Simulation summary

Task: estimate the r²SCAN result for La₄Ga₂Si₃Ge₃ (C2).
Answer: average DOS within approximately ±0.4 eV of the Fermi level 0.390 states/eV per atom, highest Gamma-point phonon wavenumber of the calculated cell 416.0 cm^-1 and ΔE_mix vs. Imm2 La₂GaSi₃ and Imm2 La₂GaGe₃ 1.444 meV/atom

Q: What does optB88-vdW give for MnW₃B₈ (Fmmm) (remark: not the ground state)?
A: The average DOS within approximately ±0.4 eV of the Fermi level is 0.468 states/eV per atom, the spin polarization P close to the Fermi level is 8.21 % and the maximum atom-resolved spin moment is 3.019 μB.

Task: estimate the HSE06 result for La₁₀CuAu (I4/mmm).
Answer: average DOS within approximately ±0.4 eV of the Fermi level 1.232 states/eV per atom, highest Gamma-point phonon wavenumber of the calculated cell 97.09 cm^-1 and ΔE_mix vs. P4/mmm La₅Au and P4/mmm La₅Cu 0.744 meV/atom

Task: estimate the optB88-vdW result for Sn₂Ge₃ (R3m).
Answer: average DOS within approximately ±0.4 eV of the Fermi level 0.076 states/eV per atom